* the reaction cyclo[CCH2CHCHCCH2CHCH]* → cyclo[CCH2CHCHCCHCHCH]* + H* on Rh(100): optB88-vdW//rev-vdW-DF2 (remark: not checked against measurements) energy of reaction with all species adsorbed separately -0.05 eV